DFT results

## a single Al adatom at an A step (with a square microfacet), with Cu in every second site of its edge, of Al(111)
transition-state theory on PBEsol with r2SCAN+rVV10's prefactor results
remark: the same calculation in r2SCAN+rVV10 missed its lab check on barriers; the added element's arrangement is assumed; the prefactor is assumed, and may be tenfold off; only a scale, as the barrier is under 3 kT
step-down rate per path via exchange with a step-edge atom at 25 °C: 3.4e+12 s⁻¹
step-down rate per path via exchange with a step-edge atom at 100 °C: 3.4e+12 s⁻¹
step-down rate per path via exchange with a step-edge atom at 250 °C: 3.4e+12 s⁻¹
step-down rate per path via exchange with a step-edge atom at 400 °C: 3.4e+12 s⁻¹

## indium gallium oxide (amorphous, 3 In per 1 Ga), O atom (bonded to 3 In at 2.12 to 2.19 Å), sample 5, generated by quenching, no defect introduced
r²SCAN results
remark: such values missed their lab check; a learned potential made the glass
¹⁷O quadrupolar coupling constant C_Q: 3.02 MHz
asymmetry η$_Q$ of the quadrupole coupling tensor: 0.87

## Ni2Si (Pnma), free-standing 0.37 nm thick (010) film, 2 atomic layers, 300 K, current along [001]
RPBE on rescaled r2SCAN geometries results
remark: not checked against measurements
ballistic Landauer conductance per unit width at μ − E$_F$ = -0.2 eV: 4.89 G₀/nm
ballistic Landauer conductance per unit width at μ − E$_F$ = -0.1 eV: 4.86 G₀/nm
ballistic Landauer conductance per unit width at μ − E$_F$ = +0.1 eV: 4.92 G₀/nm
ballistic Landauer conductance per unit width at μ − E$_F$ = +0.2 eV: 4.31 G₀/nm

## clean Co(0001), C atom (bonded to N and 2 C) of intact adsorbed benzotriazole, areal coverage of 1.19 per square nanometer
PBEsol ΔSCF on r2SCAN+rVV10 geometries results
remark: its lab check passed, but had no case like this
C 1s core-level binding energy relative to E$_F$ (calibrated against one experimental peak): 285.89 eV

## dissociation of adsorbed AlI$_3$ into adsorbed AlI$_2$ and I on Al/Ir-terminated IrAl(110) at a preadsorbed Ir coverage of 15.6 nm⁻², simulation cell of 1.02 nm² in the surface plane
harmonic transition-state theory on RPBE//rev-vdW-DF2 results
remark: may be too fast, as any rise to the separated fragments isn't counted
log10 of the fraction of gas-phase collisions with the surface that lead to reaction at 300 °C: 0.0

## cubic platinum (Fm$\bar{3}$m), kink in the close-packed A ledge with a square microfacet on the (111) surface plane, for the platinum atom having 6 neighbors in a 3.32 Å radius, on the unreconstructed high-index (9 7 13) face with one kink every 6.9 Å and 9.3 Å wide terraces
GGA-PBEsol results
z − z$_{bulk}$ (z along the outward normal of the vicinal surface): -0.22 Å
average change from bulk in the lengths of bonds to neighboring atoms: -3.9 %
occupied d-band center relative to the Fermi level: -2.54 eV

## W(110) carrying one adatom, reaction W* + CO(g) → W(CO)(g) at the added W atom (originally bonded to 4 W), lateral cell area of 1.77 nm²
RPBE//r2SCAN+rVV10 results
remark: not checked against measurements
energy change of the overall reaction per etched atom: 5.34 eV

## unsaturated bond on a Ga atom bonded to three N atoms, close to the interface of SiO$_2$ on the polar faces of Al$_{0.25}$Ga$_{0.75}$N, 0.6 Å into the Al0.25Ga0.75N from interface 1, the metal face, (0001), of Al0.25Ga0.75N against SiO2, total charge 0, reaction: among the atoms of Ga-Cl + H2O, a step that breaks Al-Cl and forms Al-O
HISS results
remark: one path at one site in one model; the reactants have a lower arrangement; not checked against measurements
energy of reaction (final minus initial state): -1.64 eV

## 4H-carborundum, B–vacancy defect pair (B$_{\mathrm{C}}$–v$_{\mathrm{Si}}$), hexagonal C site plus cubic (k) Si site, M(q = -2) = 1 μ_B, M(q = -3) = 0 μ_B
HSE06 results
remark: the same atoms are lower as another defect
(3-/2-) thermodynamic transition level above the valence band edge: 2.64 eV
(3-/2-) thermodynamic transition level below the conduction band edge: 0.50 eV

## Hf$_{0.5}$Zr$_{0.5}$O$_2$ (polar orthorhombic Pca2₁) doped with Ba on 3.12% of the cation sublattice and charge-balanced by vacancies on 1.56% of O sites, -2% biaxially strained (111) film, disorder represented by a single Zr$_{16}$Hf$_{15}$BaO$_{63}$ SQS, concerted polarization flip, polar and spacer layers exchanging roles
r2SCAN+rVV10 results
mean displacement of the anion sublattice relative to the cation sublattice: 0.549 Å
path-averaged Z* per anion: -1.96 e

## As$_2$Se$_3$ in non-crystalline form, one CO2 molecule, at rest in the lowest-energy site of one cell, centered 2.81 Å from the nearest atom of the pristine glass, shortest contact O–As 3.11 Å
r2SCAN+rVV10 results
remark: a learned potential made the glass
maximum guest harmonic frequency in the frozen-host approximation: 2390 1/cm
ω$_{harm}$ of the guest (2nd highest mode, fixed host): 1340 1/cm
harmonic wavenumber ν̃ of the 3rd highest guest mode in a rigid glass matrix: 600 1/cm
4th highest harmonic frequency from the guest-only partial Hessian: 570 1/cm
5th highest harmonic frequency from the guest-only partial Hessian: 150 1/cm
6th highest harmonic frequency from the guest-only partial Hessian: 140 1/cm

## anatase TiO2 with 1 Pb for Ti and 2 F for O in 16 formula units, lowest arrangement found, stress-free, space group P-4m2, the ideal anatase cell's axes a ≤ b
GGA-PBEsol results
remark: the same calculation in r2SCAN+rVV10 missed its lab check
frequency of the a-polarised soft phonon: 231 1/cm
soft-mode frequency ω$_s$ in the b direction: 231 1/cm
soft TO mode frequency for E ∥ c: 296 1/cm
soft-mode fraction of the ionic dielectric tensor component ε$_{ion}$,aa: 0.29
soft-mode fraction of the ionic dielectric tensor component ε$_{ion}$,bb: 0.29
fraction of the c-axis ionic permittivity due to the soft mode: 0.42